Simulation summary

Task: estimate the r²SCAN result for the strontium copper oxide Sr3Cu2O7 in #139.
Answer: net magnetization 0.02 μB per atom

Task: estimate the r²SCAN result for monocalcium silicate (CaSiO3) in #12.
Answer: elastic shear modulus 46.9 GPa, modulus of elasticity in tension 119 GPa, ν 0.27, density 3.18 g/cc, bulk modulus 84.8 GPa and elastic anisotropy (universal index) 1.3
Experimentally, CaSiO3 (perovskite, Pm-3m) has a bulk modulus of 246 GPa (298 K, extrapolated to zero pressure (unquenchable phase), K0' fixed at 4, XRD compression). Experimentally, CaSiO3 (phase not stated) has a density of 2.915 g/cm³ (293 K).